DFT results

the gas-phase dissociative electron attachment e⁻ + MoCl3(OiPr) → MoCl2(OiPr)⁻ + Cl
functional: ωB97M-V//ωB97X-D3(BJ)
remark: not checked against measurements
reaction threshold energy from thermochemistry at 0 K: 1.62 eV